{"compound": "Au3SeBr", "space_group": "R3m", "method": "HSE06", "computed minimum direct band gap [eV]": 3.10}